{"compound": "CdRh2Al", "space_group": "Fm-3m", "method": "r2SCAN", "atomic volume [A^3/atom]": 14.8}
{"compound": "barium hexafluorosilicate", "space_group": "Fm-3m, cubic", "method": "mTASK", "electron band mass [mₑ]": 2.20}
{"compound": "BiAg2AsO6", "space_group": "C2, monoclinic", "system": "+2.4% uniaxial deformation along [100]", "method": "HSE06", "atomic volume [A^3/atom]": 14.0}
{"compound": "CuLaBaO4", "space_group": "I4mm, tetragonal", "method": "HSE06", "remark": "doubtful: it relaxed to a cell whose proportions differ from the given one's by over 8%; without LO-TO splitting", "highest Γ-point phonon frequency [cm^-1]": 591}
{"compound": "calcium carbide-III", "space_group": "C2/m, monoclinic", "method": "AFQMC", "E_coh per atom [eV per atom]": 5.782}
{"compound": "Cs2KRbAu4Se4", "space_group": "Imm2", "system": "+1% uniaxial strain along [100]", "method": "MACE-MPA-0 (machine-learned potential)", "remark": "doubtful: it relaxed to a cell whose proportions differ from the given one's by over 8%", "energy relative to the unstrained structure [meV atom⁻¹]": 0.398, "stress along the uniaxial loading direction (positive for tension) [GPa]": 0.331}
{"compound": "CsCl-type magnesium oxide", "method": "LAK", "remark": "doubtful: it includes the strain energy of another functional's geometry", "ΔE relative to the B1 phase [meV atom⁻¹]": 853.7}
{"compound": "NbKS2", "space_group": "P6_3/mmc, hexagonal", "method": "BEEF-vdW", "E_form [eV per atom]": -1.23}